Calculated properties

Crystal; Symmetry; Case; measured; Theory; Result
barium gold silicide BaAu3Si; P2_1/m; -; -; N12; density of states within about 0.4 eV of the Fermi level 0.372 states/eV per atom
AlB2-type MgB2; P6/mmm; -; -; r2SCAN+D3(BJ); density of states within about 0.4 eV of the Fermi level 0.212 states/eV per atom
Sc-Ni compound ScNi7; P-6m2; Zn-for-Ni substitution (site 3 of 3), substituted fraction x = 1/21; -; r²SCAN; "density of states within about 0.4 eV of the Fermi level 1.012 states/eV per atom; spin polarisation near the Fermi level -62.91 %; net spin moment of the cell 8.536 μB; largest spin moment on one atom 0.720 μB"
Ba-Ca-Mg-Zn compound BaCaMgZn; F-43m; -; -; HSE06; density of states within about 0.4 eV of the Fermi level 0.741 states/eV per atom
titanium tantalum aluminum carbide Ti6TaAlC4; P-6m2; -; -; mBEEF; density of states within about 0.4 eV of the Fermi level 0.452 states/eV per atom
L10 AuCu; P4/mmm; Ag-for-Au substitution, 12.5% Ag-doped; -; PBEsol; density of states within about 0.4 eV of the Fermi level 0.286 states/eV per atom
B2 VRu; Pm-3m; Fe-for-vanadium substitution, 25% Fe-doped; -; PBEsol; "density of states within about 0.4 eV of the Fermi level 1.282 states/eV per atom; spin polarisation near the Fermi level -19.45 %; net spin moment of the cell 2.693 μB; largest spin moment on one atom 2.566 μB"
Pt-Mn compound PtMn; P4/mmm; Cr-for-Pt substitution, substituted fraction x = 1/16; -; AM05; "density of states within about 0.4 eV of the Fermi level 0.686 states/eV per atom; spin polarisation near the Fermi level 6.85 %; net spin moment of the cell 3.794 μB; largest spin moment on one atom 3.400 μB"
manganese aluminum; Pmma; -; MnAl (τ, P4/mmm): ordered moment = 1.94 μB (for Mn); PBEsol+SOC; "density of states within about 0.4 eV of the Fermi level 0.667 states/eV per atom; largest spin moment on one atom 2.262 μB; largest orbital moment on one atom, in size 0.029 μB"
Y-Ir-Pt-Al compound Y2IrPt3Al4; P-4m2; Sn-for-Al substitution (site 1 of 3), substituted fraction x = 1/16; -; BEEF-vdW; density of states within about 0.4 eV of the Fermi level 0.538 states/eV per atom
MnRhAsO; P4/nmm; -; -; HSE06; "density of states within about 0.4 eV of the Fermi level 0.162 states/eV per atom; largest spin moment on one atom 4.078 μB"
ruthenium boride Ru2B3; P6_3/mmc; S-for-B substitution (6-fold site), substituted fraction x = 1/24; -; HSE06; density of states within about 0.4 eV of the Fermi level 0.155 states/eV per atom
NbIr; P4/mmm; Cr substituting for Nb, 1 in 16; -; r2SCAN+rVV10; density of states within about 0.4 eV of the Fermi level 0.717 states/eV per atom
B2 NiMn; -; Ag-for-Mn substitution, substituted fraction x = 1/16; -; r²SCAN; "density of states within about 0.4 eV of the Fermi level 0.435 states/eV per atom; spin polarisation near the Fermi level -28.00 %; net spin moment of the cell 71.64 μB; largest spin moment on one atom 3.868 μB"
ordered W2.5Mo0.5Al; P-4m2; neutral Al-site vacancy, 32 atoms/cell; -; r²SCAN; density of states within about 0.4 eV of the Fermi level 0.353 states/eV per atom
tantalum titanium carbide TaTi3C4; Cmmm; Mn-for-Ti substitution (site 1 of 2), substituted fraction x = 1/12; -; PBEsol; "density of states within about 0.4 eV of the Fermi level 0.262 states/eV per atom; spin polarisation near the Fermi level -8.14 %; net spin moment of the cell 1.993 μB; largest spin moment on one atom 1.986 μB"
barium gold arsenide Ba2Au5As3; P-4m2; neutral Au-on-Ba antisite, 30 atoms/cell; -; PBEsol; density of states within about 0.4 eV of the Fermi level 0.296 states/eV per atom
Ba4Pd4Li3AgZn4; R3m; -; -; LDA; density of states within about 0.4 eV of the Fermi level 0.525 states/eV per atom
barium copper oxide Ba2CuO3; Immm; Pt-for-Cu substitution, substituted fraction x = 1/5; -; PBEsol; density of states within about 0.4 eV of the Fermi level 0.177 states/eV per atom
Fe-Pd-Ni compound FePd2Ni5; Pbam; Au-for-Fe substitution, substituted fraction x = 1/4; -; HSE06; "density of states within about 0.4 eV of the Fermi level 0.270 states/eV per atom; spin polarisation near the Fermi level -29.74 %; net spin moment of the cell 31.46 μB; largest spin moment on one atom 3.569 μB"
Mg-Zr-Ti compound MgZr2Ti; P4/mmm; -; -; SOGGA; density of states within about 0.4 eV of the Fermi level 0.951 states/eV per atom
scandium indium sulfide Sc2InS4; I4_1/amd; neutral S-site vacancy, 28 atoms/cell; -; HSE12s; density of states within about 0.4 eV of the Fermi level 0.165 states/eV per atom
tantalum tungsten vanadium sulfide Ta2WVS8; P-6m2; Nb-for-Ta substitution, substituted fraction x = 1/6; -; r²SCAN; "density of states within about 0.4 eV of the Fermi level 0.303 states/eV per atom; spin polarisation near the Fermi level -22.03 %; largest spin moment on one atom 1.003 μB"
Ti-Ir-In compound Ti2Ir2In; P4/mbm; neutral Ir-site vacancy, 40 atoms/cell; -; optB88-vdW; density of states within about 0.4 eV of the Fermi level 0.690 states/eV per atom